Ruthenium in an interstitial position (Ru<sub>i</sub>) in As<sub>2</sub>Se<sub>3</sub> (diarsenic triselenide) (C2/m) (Δμ<sub>i</sub> = 0 for all elements, relative to the elemental phases) was studied in rev-vdW-DF2 with HSE06 band edges (remark: a lower state may be missing; not checked against measurements), where its defect formation energy at mid-gap equals 0.82 eV and its favored charge state for the Fermi level at the gap center equals 2 e.

Within HSE06, phosphorus on the arsenic site (P<sub>As</sub>) in alpha-diarsenic tritelluride (4i site, CN = 3 (Te), d<sub>avg</sub> = 2.67 Å, each μ equal to that of the pure element) (remark: not checked against measurements) is found to have a defect formation energy at mid-gap of 0.40 eV, a favored charge state for the Fermi level at the gap center of 0.00 e and a formation energy at the VBM for charge state 0 of 0.40 eV.

Potassium on the copper site (K<sub>Cu</sub>) in cuprite (red copper oxide) (Δμ<sub>i</sub> = 0 for all elements, relative to the elemental phases) was studied in rev-vdW-DF2 with HSE06 band edges (remark: not converged with the cell's size; not checked against measurements), where its defect formation energy at mid-gap equals -0.69 eV and its favored charge state for the Fermi level at the gap center equals 0.00 e.

Antimony on the hafnium site (Sb<sub>Hf</sub>) in ordered Hf<sub>0.5</sub>Zr<sub>0.5</sub>O<sub>2</sub> (P2<sub>1</sub>) (atomically ordered alloy, each species in equilibrium with its pure elemental phase) was studied in HSE06 (remark: a hybrid suits this metal reservoir poorly; not checked against measurements), where its defect formation energy at mid-gap equals 7.51 eV, its favored charge state for the Fermi level at the gap center equals 1 e, its formation energy at the VBM for charge state +1 equals 4.64 eV and its formation energy at the VBM for charge state -1 equals 11.16 eV.

Hydrogen on the oxygen site (H<sub>O</sub>) in zircon-type ZrSiO<sub>4</sub> (Δμ<sub>i</sub> = 0 for all elements, relative to the elemental phases) was studied in HSE06 (remark: not checked against measurements), where its defect formation energy at mid-gap equals 4.38 eV, its favored charge state for the Fermi level at the gap center equals 1 e, its formation energy at the VBM for charge state +1 equals 1.16 eV and its formation energy at the VBM for charge state -1 equals 11.99 eV.

Copper on the antimony site (Cu<sub>Sb</sub>) in rhombohedral diantimony tritelluride (R-3m) (Δμ<sub>i</sub> = 0 for all elements, relative to the elemental phases) was studied in r²SCAN+rVV10 with HSE06 band edges (remark: an unsure finite-size correction; not checked against measurements), where its defect formation energy at mid-gap equals 0.08 eV and its favored charge state for the Fermi level at the gap center equals -2 e.

Within HSE06, selenium on the silicon site (Se<sub>Si</sub>) in FeSi-type ruthenium monosilicide (P2<sub>1</sub>3) (Δμ<sub>i</sub> = 0 for all elements, relative to the elemental phases) (remark: an unsure finite-size correction; not checked against measurements) is found to have a defect formation energy at mid-gap of 2.83 eV, a favored charge state for the Fermi level at the gap center of 2 e, a formation energy at the VBM for charge state +2 of 2.08 eV and a formation energy at the VBM for charge state +1 of 2.47 eV.

Calcium on the aluminum site (Ca<sub>Al</sub>) in ordered In<sub>0.125</sub>Al<sub>0.875</sub>N (Cm) (chemically ordered alloy, 2a site, 4 N neighbors, mean bond length 1.91 Å, elemental reservoirs) was studied in rev-vdW-DF2 with HSE06 band edges (remark: not converged with the cell's size; not checked against measurements), where its defect formation energy at mid-gap equals 2.66 eV and its favored charge state for the Fermi level at the gap center equals -1 e.

Hf on B's site in zinc-blende BP (F-43m) (with the pure elements as reservoirs) was studied in r²SCAN with HSE06 band edges (remark: not converged with the cell's size; not checked against measurements), where its defect formation energy at mid-gap equals 4.74 eV and its favored charge state for the Fermi level at the gap center equals 1 e.

Within rev-vdW-DF2 with HSE06 band edges, chromium on the hafnium site (Cr<sub>Hf</sub>) in t-hafnium(IV) oxide (Δμ<sub>i</sub> = 0 for all elements, relative to the elemental phases) (remark: not checked against measurements) is found to have a defect formation energy at mid-gap of 5.60 eV and a favored charge state for the Fermi level at the gap center of -1 e.

Within rev-vdW-DF2 with HSE06 band edges, interstitial C in alpha-Si3N4 (P31c) (with the pure elements as reservoirs) (remark: a lower state may be missing; not checked against measurements) is found to have a defect formation energy at mid-gap of 6.09 eV and a favored charge state for the Fermi level at the gap center of 0.00 e.

Hf on Si's site in diamond cubic Si (Fd-3m) (with the pure elements as reservoirs) was studied in HSE06 (remark: a hybrid suits this metal reservoir poorly; not checked against measurements), where its defect formation energy at mid-gap equals 2.46 eV, its favored charge state for the Fermi level at the gap center equals 0.00 e, its formation energy at the VBM for charge state +2 equals 2.31 eV and its formation energy at the VBM for charge state 0 equals 2.46 eV.

Within rev-vdW-DF2 with HSE06 band edges, Al on Pb's site in PbZrO3 (Pbam) (on the 4h site with 8 O neighbours at a mean 2.73 Å, with the pure elements as reservoirs) (remark: not checked against measurements) is found to have a defect formation energy at mid-gap of -2.43 eV and a favored charge state for the Fermi level at the gap center of 1 e.

Within rev-vdW-DF2 with HSE06 band edges, antimony on the beryllium site (Sb<sub>Be</sub>) in bromellite (beryllium monoxide) (Δμ<sub>i</sub> = 0 for all elements, relative to the elemental phases) (remark: not converged with the cell's size; not checked against measurements) is found to have a defect formation energy at mid-gap of 10.85 eV and a favored charge state for the Fermi level at the gap center of 1 e.

Within r²SCAN with HSE06 band edges, ruthenium in an interstitial position (Ru<sub>i</sub>) in ordered Ge<sub>0.25</sub>Si<sub>0.75</sub> (P-4m2) (atomically ordered alloy, each species in equilibrium with its pure elemental phase) (remark: a lower state may be missing; not checked against measurements) is found to have a defect formation energy at mid-gap of 1.79 eV and a favored charge state for the Fermi level at the gap center of 0.00 e.

Vanadium (V, which isn't a vacancy) on In's site in wurtzite InN (P63mc) (with the pure elements as reservoirs) was studied in HSE06 (remark: an unsure finite-size correction; a hybrid suits this metal reservoir poorly; not checked against measurements), where its defect formation energy at mid-gap equals -3.88 eV, its favored charge state for the Fermi level at the gap center equals 2 e and its formation energy at the VBM for charge state +2 equals -4.56 eV.

Titanium on the lithium site (Ti<sub>Li</sub>) in ferroelectric lithium metatantalate (R3c) (Δμ<sub>i</sub> = 0 for all elements, relative to the elemental phases) was studied in rev-vdW-DF2 with HSE06 band edges (remark: not checked against measurements), where its defect formation energy at mid-gap equals -3.36 eV and its favored charge state for the Fermi level at the gap center equals 3 e.

Chlorine on the selenium site (Cl<sub>Se</sub>) in zinc-blende ZnSe (Δμ<sub>i</sub> = 0 for all elements, relative to the elemental phases) was studied in HSE06 (remark: not checked against measurements), where its defect formation energy at mid-gap equals -0.04 eV, its favored charge state for the Fermi level at the gap center equals 1 e and its formation energy at the VBM for charge state +1 equals -1.25 eV.

Interstitial Pd in diamond-cubic Ge (Fd-3m) (with the pure elements as reservoirs) was studied in rev-vdW-DF2 with HSE06 band edges (remark: an unsure finite-size correction; a lower state may be missing; not checked against measurements), where its defect formation energy at mid-gap equals 1.21 eV and its favored charge state for the Fermi level at the gap center equals 0.00 e.

Argon in an interstitial position (Ar<sub>i</sub>) in ZnInGaO<sub>4</sub> (IGZO) (R3m) (Δμ<sub>i</sub> = 0 for all elements, relative to the elemental phases) was studied in r²SCAN with HSE06 band edges (remark: a lower state may be missing; not checked against measurements), where its defect formation energy at mid-gap equals 5.20 eV and its favored charge state for the Fermi level at the gap center equals 2 e.

Within r²SCAN with HSE06 band edges, silicon on the cadmium site (Si<sub>Cd</sub>) in zinc-blende cadmium monosulfide (Δμ<sub>i</sub> = 0 for all elements, relative to the elemental phases) (remark: not checked against measurements) is found to have a defect formation energy at mid-gap of 0.39 eV and a favored charge state for the Fermi level at the gap center of 2 e.

Within r²SCAN with HSE06 band edges, antimony on the zirconium site (Sb<sub>Zr</sub>) in ZrO<sub>2</sub> (zirconium(IV) oxide) (P4<sub>2</sub>/nmc) (Δμ<sub>i</sub> = 0 for all elements, relative to the elemental phases) (remark: not checked against measurements) is found to have a defect formation energy at mid-gap of 7.02 eV and a favored charge state for the Fermi level at the gap center of 1 e.

Within r²SCAN with HSE06 band edges, interstitial Ag in beta-Ga2O3 (C2/m) (with the pure elements as reservoirs) (remark: a lower state may be missing; not checked against measurements) is found to have a defect formation energy at mid-gap of 3.55 eV and a favored charge state for the Fermi level at the gap center of 1 e.

Interstitial P in B-Ta2O5 (C2/c) (with the pure elements as reservoirs) was studied in HSE06 (remark: a lower state may be missing; an unsure finite-size correction; not checked against measurements), where its defect formation energy at mid-gap equals -2.53 eV, its favored charge state for the Fermi level at the gap center equals 5 e and its formation energy at the VBM for charge state +5 equals -14.43 eV.

W on Ge's site in α-quartz GeO2 (P3121) (with the pure elements as reservoirs) was studied in HSE06 (remark: a hybrid suits this metal reservoir poorly; not checked against measurements), where its defect formation energy at mid-gap equals -0.49 eV, its favored charge state for the Fermi level at the gap center equals 2 e, its formation energy at the VBM for charge state +2 equals -6.35 eV, its formation energy at the VBM for charge state +1 equals -2.99 eV and its formation energy at the VBM for charge state 0 equals 1.91 eV.

H on As's site in zinc-blende GaAs (F-43m) (in the growth that favours it most, with chemical potentials relative to the elements of -0.71 eV for H and -0.9 eV for As) was studied in r²SCAN with HSE06 band edges (remark: not checked against measurements), where its defect formation energy at mid-gap equals 3.16 eV.

Copper in an interstitial position (Cu<sub>i</sub>) in hexagonal lanthanum sesquioxide (Δμ<sub>i</sub> = 0 for all elements, relative to the elemental phases) was studied in r²SCAN with HSE06 band edges (remark: a lower state may be missing; not checked against measurements), where its defect formation energy at mid-gap equals 2.75 eV and its favored charge state for the Fermi level at the gap center equals 1 e.

Within rev-vdW-DF2 with HSE06 band edges, Sr on W's site in 2H-WSe2 (P63/mmc) (with the pure elements as reservoirs) (remark: not converged with the cell's size; not checked against measurements) is found to have a defect formation energy at mid-gap of 2.22 eV and a favored charge state for the Fermi level at the gap center of -1 e.

Within r²SCAN with HSE06 band edges, Ti on Dy's site in Dy2O3 (Ia-3) (on the 8a site with 6 O neighbours at a mean 2.28 Å, with the pure elements as reservoirs) (remark: the guest's 4f shell is frozen; not checked against measurements) is found to have a defect formation energy at mid-gap of 0.75 eV and a favored charge state for the Fermi level at the gap center of 1 e.

Tantalum in an interstitial position (Ta<sub>i</sub>) in rutile (titanium(IV) oxide) (Δμ<sub>i</sub> = 0 for all elements, relative to the elemental phases) was studied in HSE06 (remark: a lower state may be missing; an unsure finite-size correction; the guest may have taken a host atom's site; a hybrid suits this metal reservoir poorly; not checked against measurements), where its defect formation energy at mid-gap equals -7.44 eV, its favored charge state for the Fermi level at the gap center equals 5 e and its formation energy at the VBM for charge state +5 equals -15.96 eV.

Within HSE06, aluminum in an interstitial position (Al<sub>i</sub>) in 1T-hafnium(IV) sulfide (P-3m1) (Δμ<sub>i</sub> = 0 for all elements, relative to the elemental phases) (remark: a lower state may be missing; not checked against measurements) is found to have a defect formation energy at mid-gap of -1.35 eV, a favored charge state for the Fermi level at the gap center of 3 e and a formation energy at the VBM for charge state +3 of -4.10 eV.

Within rev-vdW-DF2 with HSE06 band edges, iron on the aluminum site (Fe<sub>Al</sub>) in AlSb (aluminium antimonide) (F-43m) (Δμ<sub>i</sub> = 0 for all elements, relative to the elemental phases) (remark: not checked against measurements) is found to have a defect formation energy at mid-gap of 1.95 eV and a favored charge state for the Fermi level at the gap center of -1 e.